* Ni2Al3 (P-3m1), Cr migration by the vacancy mechanism, on Ni's site, paired with a vacancy of Ni: DFT (r2SCAN) net atomic charge of Cr from Bader analysis, lowest-energy state -0.08 e, m_Cr, lowest-energy state 2.64 μB, relaxation volume Ω_rel of the lowest-energy state 1.1 Å3, minimum Cr-Al distance in the ground state 2.54 Å, minimum Cr-Ni distance in the ground state 2.79 Å
* excess Ag atom in non-crystalline TiB₂, relaxed from the largest voids, site-averaged: DFT (r2SCAN) (remark: a learned potential made the glass) Ag Bader charge in the transition state for the lowest-barrier migration hop -0.39 e, Ag Bader volume in the transition state for the lowest-barrier migration hop 16.8 Å3, magnetic moment of Ag at the easiest hop's saddle 0 μB, Ag nearest-neighbor distance in the transition state of the easiest hop 2.10 Å
* Si_Mo defect in a free-standing MoSi₂N₄ monolayer: r²SCAN+rVV10 (remark: such values missed their lab check) donor level (0/+) above Ev -0.11 eV
* adsorbate-free β-Si₃N₄(101̄0), N atom (in C6H17HfN3; bonded to 2 C and Hf; one of 2 alike) of reacted Hf(NMe2)4 (split into C6H17HfN3 (on N and Si), H (on N) and C2H6N (on Si)), coverage = 0.76/nm2: r²SCAN ΔSCF on r²SCAN+rVV10 geometries (remark: not checked against measurements; other products may be lower) N 1s BE shift from N attached to 2 C and one Hf in TDMAHf vapor 0.96 eV, initial-state N 1s binding energy shift (vs. N bound to 2 C and Hf in gaseous TDMAH) 2.14 eV, screening component of ΔEB(N 1s) vs. N bound to 2 C and Hf in TDMAH vapor -1.18 eV
* o-hafnium(IV) oxide (No. 29), Mg dopant on a Hf site, charge -1, spin 1/2, about C1 symmetry, nucleus: Mg with 6 O at 2.10 to 2.22 Å, part of the defect, 2.11 Å from the atom with the most spin: r²SCAN on HSE06 geometries (remark: this charge is never the stable one; the electron may be partly the host's own) CQ(²⁵Mg) 5.13 MHz, spin-up minus spin-down electron count in the atom's Voronoi cell -0.005 electrons
* non-crystalline Ga-Zn oxide of metal composition Ga:Zn = 2:1, O atom (bonded to 3 Ga; 3.56 Å from the defect) at an O vacancy (charge +2; the missing O was bonded to 2 Ga and 1 Zn; nearest metals Zn at 1.9 Å, Ga at 1.9 Å, Ga at 3.0 Å, Zn at 3.3 Å and Ga at 3.5 Å): DFT (r2SCAN) (remark: such values missed their lab check; a learned potential made the glass) C_Q(¹⁷O) 5.50 MHz, quadrupole asymmetry parameter η 0.40
* non-crystalline Ga-Zn oxide of metal composition Ga:Zn = 1:5, Zn atom (bonded to 4 O; 3.00 Å from the defect) at an O vacancy (charge 0; the missing O was bonded to 2 Ga and 1 Zn; nearest metals Ga at 1.6 Å, Ga at 1.8 Å, Zn at 2.5 Å, Zn at 3.0 Å and Zn at 3.4 Å): DFT (r2SCAN) (remark: not checked against measurements; a learned potential made the glass; with the core hole its sign may differ) Zn 1s XPS binding energy shift (initial-state approximation) referenced to the mean of all Zn sites in the defect-free film 0.03 eV, initial-state Zn 1s core-level shift (CLS) from the same atom's binding energy in the pristine structure 0.14 eV
* non-crystalline In-Ga oxide of metal composition In:Ga = 1:1, Ga atom (bonded to 4 O; to 5 O without the defect; 2.18 Å from the defect) at an O vacancy (charge +2; the missing O was bonded to 3 Ga; nearest metals Ga at 2.2 Å, Ga at 2.2 Å, Ga at 2.8 Å, Ga at 2.9 Å and Ga at 3.5 Å): HSE06 on r²SCAN geometries (remark: such values missed their lab check; a learned potential made the glass) nuclear quadrupole coupling constant C_Q of ⁷¹Ga 17.7 MHz
* non-crystalline In-Zn oxide of metal composition In:Zn = 1:1, O atom (bonded to 1 In and 3 Zn; 3.41 Å from the defect) at an O vacancy holding one H (charge +1; as H on metal; the missing O was bonded to 1 In and 3 Zn; nearest metals Zn at 2.0 Å, In at 2.2 Å, Zn at 2.3 Å, In at 3.0 Å and Zn at 3.1 Å): DFT (r2SCAN) (remark: not checked against measurements; a learned potential made the glass; includes a lasting rearrangement of the glass; without the cell's charged background, about 0.2 eV higher per unit of positive charge; with the core hole its sign may differ) O 1s XPS binding energy shift (initial-state approximation) referenced to the mean of all O sites in the defect-free film -0.13 eV, initial-state O 1s core-level shift (CLS) from the same atom's binding energy in the pristine structure 0.07 eV
* hexagonal La2O3 (P-3m1), Ti on La's site, net spin 0 μB at charge -1 and 1 μB at charge -2: HSE06 + one-dimensional multiphonon theory (remark: the spin is unsure; a lower electronic state was found; such values missed their lab check badly, and real capture can be far faster) direct nonradiative multiphonon electron capture cross section at room temperature, initial charge state -1 5.1e-18 cm², direct nonradiative multiphonon electron capture cross section at T = 150 K, initial charge state -1 5.8e-19 cm², direct nonradiative multiphonon electron capture cross section at T = 450 K, initial charge state -1 1.4e-17 cm², electron capture coefficient Cn at room temperature by direct multiphonon capture, initial charge state -1 5.8e-11 cm³/s, activation energy of the electron capture cross-section near 300 K, charge state -1 0.07 eV
* bilayer of GaSe-type Ga2SSe (Se-Ga-Ga-S from the bottom) on GaS sliding from AbbA BaaB to AbbA CbbC stacking, atomic planes listed from the bottom, A/B/C for anions, layers strained to share one in-plane unit cell: HSE06-D3(BJ) on r²SCAN+rVV10 geometries (remark: not checked against measurements) change in the electrostatic potential discontinuity, top-side minus bottom-side vacuum -4.7 mV, 2D switchable OOP polarization (half the absolute change in dipole moment per area) 0.021 pC/m
* reaction TiCpCl3* → TiCpCl2* + Cl* on Si-terminated C54-TiSi2(111) precovered with 8.8 Cl per nm², in-plane cell area 1.36 nm²: harmonic transition-state theory on RPBE//rev-vdW-DF2 (remark: the surface itself rearranges; the layer rearranges into a lower form than its reference; the layer has a lower arrangement that the search missed; counts from the reactant's rearranged layer; the top may be too high, as its layer is in a higher form than the reactant's; the search may have missed a lower arrangement of the layer; may include a further rebuilding of the surface; no saddle, and the path may rise further; may be too fast, as any rise to the separated fragments isn't counted; the reactant is unbound in this method, so this means little) decadic logarithm of the forward rate coefficient in s⁻¹ at 200 °C -21.1, decadic logarithm of the forward rate coefficient in s⁻¹ at 300 °C -15.4, decadic logarithm of the forward rate coefficient in s⁻¹ at 400 °C -11.5